First-principles data

Q: What does PBEsol give for InScN₂ in Pmma, orthorhombic?
A: The average electron effective mass is 0.34 mₑ.

Q: What does TM give for Fr3OI in P63/mmc?
A: The average electron effective mass is 0.27 mₑ.

Task: estimate the HISS result for Sr2VInAl2S8 in P-42m (remark: doubtful).
Answer: average electron effective mass 7.29 mₑ

Q: What does PBEsol give for BaBiBO4 in C2/m?
A: The average electron effective mass is 0.79 mₑ.